Calculated properties

Task: estimate the DFT-r2SCAN result for NpB6O12 [R-3].
Answer: G-modulus 22 GPa and modulus of elasticity in tension 56 GPa

Task: estimate the DFT-r2SCAN result for IrMgGe [Pnma].
Answer: G-modulus 49 GPa and modulus of elasticity in tension 132 GPa

Task: estimate the DFT-r2SCAN result for AlMg12B17O39 [I-4].
Answer: G-modulus 86 GPa and modulus of elasticity in tension 221 GPa

Q: What does DFT-PBEsol give for Co3Ti2Si [P63/mmc]?
A: The G-modulus is 98 GPa and the modulus of elasticity in tension is 257 GPa.